DFT results

When Rb5AuI4 (space group I4/mmm) is calculated with DFT-r2SCAN (remark: doubtful), the hole effective mass (harmonic mean over directions) is 2.156 m_e. We ran PET-MAD-S 1.6 (machine-learned potential) on AuLaO2 (space group R-3m) and found that its lowest zone-center optical phonon frequency (negative if imaginary) is 83.43 cm⁻¹. We ran DFT-PBEsol on CaBiN (space group Pmmn) and found that its density ρ is 6.894 g/cm³, its avg. NN distance rNN is 2.248 Å, its a-axis length is 4.706 Å, its unit-cell edge length b is 4.771 Å, its cell length c is 5.644 Å and its average distance from the Bi site to its first coordination shell is 2.166 Å. We ran DFT-PBEsol on ordered In0.25Ga0.75P0.5Sb0.5 (space group P-4m2) and found that its isotropic shear modulus μ (Hill approximation) is 31.38 GPa, its aggregate Young's modulus Y (VRH) is 80.30 GPa, its C11 is 108.0 GPa, its C12 is 29.25 GPa, its C13 is 45.21 GPa and its C33 is 91.18 GPa. We ran LAK on Cs2AuPbF6 (space group Fm-3m) (remark: doubtful: it includes the strain energy of another functional's geometry) and found that its ΔHf is -2.40 eV atom⁻¹. We ran RS-DDH on AgC2N3 (space group Cmcm) and found that its computed lowest direct bandgap is 4.994 eV. We ran DFT-r2SCAN on ordered FeAl1.5Ga0.5 (space group C2) (+1% biaxial strain parallel to (001), zero out-of-plane strain) and found that its ΔE vs. the undeformed cell is 2.899 meV per atom and its avg. in-plane stress (+ = tension) is 3.597 GPa. We ran DFT-r2SCAN on ordered Ge0.25Si0.75 (space group P-6m2) and found that its a-axis length is 3.868 Å, its cell length c is 12.79 Å, its density ρ is 3.144 g/cm³ and its avg. NN distance rNN is 2.369 Å. When ordered CuIn0.5Ga0.5SeO (space group Fmm2) is calculated with DFT-HSE06, the electronic density of states near the Fermi level (within about 0.2 eV) is 0.069 states/eV per atom. We ran DFT-PBEsol on CaFe2As2 (space group P-3m1) (remark: not the ground state) and found that its lowest zone-center optical phonon frequency (negative if imaginary) is 108.5 cm⁻¹. We ran DFT-r2SCAN on ScCdGa (space group P-6m2) and found that its in-plane ρ0 × λ (⊥ c) is 13.92 10⁻¹⁶ Ω m² and its bulk resistivity × MFP, c direction is 10.39 10⁻¹⁶ Ω m². When CaY2AlO (space group P4/mmm) is calculated with HSE12s, the lowest zone-center optical phonon frequency (negative if imaginary) is 137.6 cm⁻¹. When CuGaSn (space group P4/nmm) is calculated with PET-MAD-S 1.6 (machine-learned potential) (remark: without LO-TO splitting), the top zone-centre optical mode is 183 cm⁻¹. We ran mTASK on BAl2P2As (space group I-4m2) and found that its computed lowest direct bandgap is 1.674 eV. We ran DFT-r2SCAN on GaAl3As3Sb (space group Cm) and found that its lowest zone-center optical phonon frequency (negative if imaginary) is 61.66 cm⁻¹. We ran DFT-r2SCAN on CaScCu2Ge2 (space group P-3m1) and found that its density ρ is 5.434 g/cm³, its avg. NN distance rNN is 2.617 Å, its a-axis length is 4.210 Å, its cell length c is 7.114 Å and its mean bond length between the Ge site and its 10 nearest neighbours is 2.832 Å.